{"formula": "amorphous In-Ga-O with In:Ga = 3:1", "case": "O atom (bonded to 2 In and 1 Ga at 1.93 to 2.18 Å), defect-free, quenched sample 4", "xc": "DFT (r2SCAN)", "remark": "such values missed their lab check; a learned potential made the glass", "oxygen-17 quadrupolar coupling C_Q [MHz]": 3.66, "η (EFG)": 0.34}
{"formula": "amorphous In-Ga-Zn oxide (In:Ga:Zn = 4:2:3)", "case": "O atom (bonded to 2 In, 1 Ga and 1 Zn; 2.83 Å from the defect) at an O vacancy holding two H (charge 0; as two H on metals; the missing O was bonded to 3 In; nearest metals In at 2.0 Å, In at 2.2 Å, In at 2.3 Å, Ga at 3.0 Å and Zn at 3.1 Å)", "xc": "HSE06 on r²SCAN geometries", "remark": "such values missed their lab check; a learned potential made the glass", "oxygen-17 quadrupolar coupling C_Q [MHz]": -2.93}
{"formula": "amorphous In-Zn oxide (In:Zn = 1:3)", "case": "O atom (bonded to 1 In and 3 Zn; 3.39 Å from the defect) at an O vacancy holding one H (charge -1; as H on metal; the missing O was bonded to 4 Zn; nearest metals Zn at 1.3 Å, Zn at 1.7 Å, Zn at 1.7 Å, Zn at 2.8 Å and In at 3.3 Å)", "xc": "DFT (r2SCAN)", "remark": "such values missed their lab check; a learned potential made the glass; it may ionize in a larger cell; metals trap two of the electrons, and in HSE06 such forms are almost never as stable as charge +1; includes a lasting rearrangement of the glass", "oxygen-17 quadrupolar coupling C_Q [MHz]": 1.42, "η (EFG)": 0.55}
{"formula": "low-density amorphous InGaZnO4 (5.53 g/cm³)", "case": "O atom (bonded to 2 In and 1 Zn; 2.99 Å from the defect) at an O vacancy holding two H (charge 0; as two H on metals; the missing O was bonded to 1 In and 2 Ga; nearest metals Ga at 1.6 Å, In at 2.2 Å, Ga at 2.5 Å, Zn at 2.9 Å and Ga at 3.6 Å)", "xc": "HSE06 on r²SCAN geometries", "remark": "such values missed their lab check; a learned potential made the glass", "oxygen-17 quadrupolar coupling C_Q [MHz]": 5.97}
{"formula": "amorphous In-Ga-Zn-O (In:Ga:Zn = 5:1:6)", "case": "O atom (bonded to 4 In; 2.62 Å from the defect) at an O vacancy (charge 0; the missing O was bonded to 4 In; nearest metals In at 1.5 Å, In at 2.1 Å, In at 2.2 Å, In at 2.6 Å and Zn at 3.7 Å)", "xc": "HSE06 on r²SCAN geometries", "remark": "such values missed their lab check; a learned potential made the glass", "oxygen-17 quadrupolar coupling C_Q [MHz]": 3.13}
{"formula": "amorphous In-Zn-O with In:Zn = 1:5", "case": "O atom (bonded to 2 In and 1 Zn; 3.70 Å from the defect) at interstitial H (charge +1; as a hydroxyl; nearest metals Zn at 2.4 Å, Zn at 2.4 Å, Zn at 2.6 Å, Zn at 2.7 Å and Zn at 2.7 Å)", "xc": "HSE06 on r²SCAN geometries", "remark": "such values missed their lab check; a learned potential made the glass", "oxygen-17 quadrupolar coupling C_Q [MHz]": -5.12}
{"formula": "amorphous In-Ga-Zn oxide (In:Ga:Zn = 2:1:1)", "case": "O atom (bonded to 1 In, 1 Ga and 1 Zn; to 2 In, 1 Ga and 1 Zn without the defect; 3.49 Å from the defect) at interstitial H (charge +1; as a hydroxyl; nearest metals Zn at 2.3 Å, Zn at 2.3 Å, In at 2.6 Å, Ga at 2.8 Å and In at 3.0 Å)", "xc": "DFT (r2SCAN)", "remark": "such values missed their lab check; a learned potential made the glass; the sign means little, as η is near 1", "oxygen-17 quadrupolar coupling C_Q [MHz]": -3.98, "η (EFG)": 0.99}
{"formula": "amorphous In-Ga-Zn oxide (In:Ga:Zn = 1:3:6)", "case": "O atom (bonded to 1 In, 1 Ga and 2 Zn; 3.21 Å from the defect) at interstitial H (charge +1; as a hydroxyl; nearest metals Zn at 2.4 Å, Ga at 2.4 Å, Ga at 2.5 Å, Ga at 2.5 Å and Zn at 2.6 Å)", "xc": "LAK on r²SCAN geometries", "remark": "such values missed their lab check; a learned potential made the glass; includes a lasting rearrangement of the glass", "oxygen-17 quadrupolar coupling C_Q [MHz]": -3.15}
{"formula": "amorphous In-Zn-O with In:Zn = 1:1", "case": "O atom (bonded to 3 In and 1 Zn; 2.93 Å from the defect) at an O vacancy holding one H (charge +1; as H on metal; the missing O was bonded to 2 In and 1 Zn; nearest metals In at 2.0 Å, Zn at 2.1 Å, In at 2.2 Å, In at 3.1 Å and Zn at 3.7 Å)", "xc": "LAK on r²SCAN geometries", "remark": "such values missed their lab check; a learned potential made the glass", "oxygen-17 quadrupolar coupling C_Q [MHz]": 1.57}
{"formula": "amorphous In-Ga-Zn-O (In:Ga:Zn = 1:3:2)", "case": "O atom (bonded to 2 In and 1 Ga; to 3 In and 1 Ga without the defect; 3.88 Å from the defect) at interstitial H (charge -1; as a hydroxyl; nearest metals Zn at 2.4 Å, Zn at 2.5 Å, Ga at 2.5 Å, Zn at 2.8 Å and In at 3.1 Å)", "xc": "DFT (r2SCAN)", "remark": "such values missed their lab check; a learned potential made the glass; metals trap two of the electrons, and in HSE06 such forms are almost never as stable as charge +1; includes a lasting rearrangement of the glass", "oxygen-17 quadrupolar coupling C_Q [MHz]": 2.79, "η (EFG)": 0.48}
{"formula": "amorphous In-Ga-Zn-O (In:Ga:Zn = 4:1:1)", "case": "O atom (bonded to 2 In and 2 Zn; 3.56 Å from the defect) at interstitial H (charge +1; as a hydroxyl; nearest metals In at 2.6 Å, In at 2.6 Å, In at 2.7 Å, In at 3.2 Å and In at 3.5 Å)", "xc": "LAK on r²SCAN geometries", "remark": "such values missed their lab check; a learned potential made the glass; the structure isn't a minimum in HSE06", "oxygen-17 quadrupolar coupling C_Q [MHz]": -2.36}
{"formula": "amorphous In-Ga-Zn-O (In:Ga:Zn = 1:1:2)", "case": "O atom (bonded to 2 In and 2 Zn; 2.94 Å from the defect) at interstitial H (charge -1; as H on metal; nearest metals Ga at 1.6 Å, Zn at 1.9 Å, Zn at 2.3 Å, In at 3.0 Å and Zn at 3.2 Å)", "xc": "DFT (r2SCAN)", "remark": "such values missed their lab check; a learned potential made the glass; usually not the lowest form at this charge; includes a lasting rearrangement of the glass", "oxygen-17 quadrupolar coupling C_Q [MHz]": -1.87, "η (EFG)": 0.03}
{"formula": "amorphous In-Zn-O with In:Zn = 5:1", "case": "O atom (bonded to 3 In and 1 Zn; 3.14 Å from the defect) at an O vacancy (charge 0; the missing O was bonded to 4 In; nearest metals In at 2.0 Å, In at 2.1 Å, In at 2.3 Å, In at 2.4 Å and In at 3.5 Å)", "xc": "DFT (r2SCAN)", "remark": "such values missed their lab check; a learned potential made the glass; it may ionize in a larger cell", "oxygen-17 quadrupolar coupling C_Q [MHz]": 2.13, "η (EFG)": 0.51}
{"formula": "amorphous Ga-Zn oxide (Ga:Zn = 2:1)", "case": "O atom (bonded to 3 Ga at 1.86 to 1.94 Å), defect-free, quenched sample 2", "xc": "r²SCAN with semicore states", "remark": "such values missed their lab check; a learned potential made the glass", "oxygen-17 quadrupolar coupling C_Q [MHz]": 6.10}
{"formula": "amorphous In-Ga-Zn oxide (In:Ga:Zn = 10:1:1)", "case": "O atom (bonded to 4 In; 2.89 Å from the defect) at an O vacancy holding one H (charge -1; as H on metal; the missing O was bonded to 4 In; nearest metals In at 2.2 Å, In at 2.2 Å, In at 2.2 Å, In at 2.3 Å and In at 3.6 Å)", "xc": "DFT (r2SCAN)", "remark": "such values missed their lab check; a learned potential made the glass; it may ionize in a larger cell; metals trap two of the electrons, and in HSE06 such forms are almost never as stable as charge +1", "oxygen-17 quadrupolar coupling C_Q [MHz]": -1.75, "η (EFG)": 0.50}
{"formula": "amorphous Ga-Zn-O with Ga:Zn = 1:5", "case": "O atom (bonded to 2 Ga and 2 Zn; 3.12 Å from the defect) at an O vacancy (charge 0; the missing O was bonded to 4 Zn; nearest metals Zn at 1.6 Å, Zn at 1.7 Å, Zn at 1.7 Å, Zn at 1.9 Å and Zn at 3.7 Å)", "xc": "LAK on r²SCAN geometries", "remark": "such values missed their lab check; a learned potential made the glass", "oxygen-17 quadrupolar coupling C_Q [MHz]": 2.24}
{"formula": "amorphous Ga-Zn-O with Ga:Zn = 1:1", "case": "O atom (bonded to 2 Ga and 1 Zn; 2.68 Å from the defect) at interstitial H (charge +1; as a hydroxyl; nearest metals Zn at 2.4 Å, Zn at 2.4 Å, Zn at 2.5 Å, Ga at 2.6 Å and Ga at 2.7 Å)", "xc": "DFT (r2SCAN)", "remark": "such values missed their lab check; a learned potential made the glass; includes a lasting rearrangement of the glass", "oxygen-17 quadrupolar coupling C_Q [MHz]": 4.63, "η (EFG)": 0.64}
{"formula": "amorphous In-Ga-Zn oxide (In:Ga:Zn = 5:1:3)", "case": "O atom (bonded to 1 In, 1 Ga and 2 Zn; 2.97 Å from the defect) at interstitial H (charge +1; as a hydroxyl; nearest metals Zn at 2.3 Å, Zn at 2.6 Å, In at 2.6 Å, In at 2.6 Å and Ga at 2.8 Å)", "xc": "DFT (r2SCAN)", "remark": "such values missed their lab check; a learned potential made the glass", "oxygen-17 quadrupolar coupling C_Q [MHz]": -1.80, "η (EFG)": 0.53}
{"formula": "amorphous In-Ga-Zn-O (In:Ga:Zn = 1:2:1)", "case": "O atom (bonded to 3 Ga; 2.56 Å from the defect) at interstitial H (charge +1; as a hydroxyl; nearest metals In at 2.7 Å, Ga at 2.9 Å, In at 2.9 Å, Ga at 3.2 Å and Ga at 3.3 Å)", "xc": "LAK on r²SCAN geometries", "remark": "such values missed their lab check; a learned potential made the glass; includes a lasting rearrangement of the glass", "oxygen-17 quadrupolar coupling C_Q [MHz]": 5.00}
{"formula": "amorphous In-Ga-Zn-O (In:Ga:Zn = 2:2:1)", "case": "O atom (bonded to 1 In, 1 Ga and 1 Zn; 3.25 Å from the defect) at interstitial H (charge -1; as a hydroxyl; nearest metals In at 2.6 Å, In at 2.6 Å, In at 2.7 Å, Ga at 2.8 Å and In at 2.8 Å)", "xc": "DFT (r2SCAN)", "remark": "such values missed their lab check; a learned potential made the glass; it may ionize in a larger cell; metals trap two of the electrons, and in HSE06 such forms are almost never as stable as charge +1", "oxygen-17 quadrupolar coupling C_Q [MHz]": 4.06, "η (EFG)": 0.27}